formula, space group, theory, remark, formation energy from the elements [eV/atom]
ZrSi2N4, P21/m, DFT-PBE, doubtful: it includes the strain energy of another functional's geometry, -1.21
rhombohedral LaBiAl2O6, "R32, no. 155", DFT-PBE, doubtful: it includes the strain energy of another functional's geometry, -2.71
trigonal Al4HfC4, "P-3m1, no. 164", DFT-PBE, -, -0.34
rhombohedral CeB3C3, "R3m, no. 160", DFT-PBE, doubtful: it includes the strain energy of another functional's geometry, -0.13
cubic La2CrMnS6, "Fm-3m, no. 225", MACE-MPA-0 (machine-learned potential), -, -1.20
Hf3Ti2CN4, R3m, PET-OMat-S (machine-learned potential), -, -1.63
Au2ZnHfS4, I-42m, PET-MAD-S 1.6 (machine-learned potential), -, -0.71
orthorhombic MgAgCu, "Imma, no. 74", PET-MAD-S 1.6 (machine-learned potential), -, -0.08
tetragonal NaAgO, "I4/mmm, no. 139", PBE+D4, -, -0.78
cubic CoNi3V8, "Pm-3m, no. 221", SevenNet-l3i5 (machine-learned potential), -, 0.41
BaTaO3, Pm-3m, DFT-PBE, -, -2.90
monoclinic RhMn3O6, "P21/c, no. 14", PBE+U, -, -1.73
SnTi2CGe2, P3m1, r2SCAN+rVV10, doubtful: it includes the strain energy of another functional's geometry, 0.20
hexagonal HfV, "P-6m2, no. 187", DFT-PBE, doubtful: it includes the strain energy of another functional's geometry, 0.37
Sr2HfZrO6, Fm-3m, DFT (r2SCAN), -, -3.58
HfZrS4, Pmmn, DFT-PBE, -, -1.40